First-principles data

formula & symmetry & functional & remark & result \\
\hline
Ag₂HgGeO₂Te₂ & C2 & MACE-MPA-0 (machine-learned potential) & - & G_VRH 12.35 GPa; polycrystalline Young's modulus (Hill) 33.68 GPa; maximum zone-centre vibrational frequency of the computational cell 608.7 cm^-1; ν_VRH 0.363; longitudinal sound speed in the polycrystalline material 2.856 km s⁻¹; polycrystalline shear wave velocity 1.323 km s⁻¹ \\
LaAlS₃ & R3̄c & GGA-PBEsol & doubtful: the cell is unstable against strain in DFT & G_VRH 17.07 GPa; polycrystalline Young's modulus (Hill) 48.11 GPa; second-order elastic constant C11 137.7 GPa; second-order elastic constant C12 83.82 GPa; second-order elastic constant C13 58.07 GPa; second-order elastic constant C33 125.1 GPa \\